Simulation summary

C5H9N3O2 [P21/c] / r2SCAN with spin–orbit coupling / hole-band spin splitting: 0.00 meV / valence-band spin-splitting coefficient α: 0.00 eV Å / SOC-induced conduction-band spin splitting: 0.00 meV / spin-splitting parameter α of the conduction band: 0.00 eV Å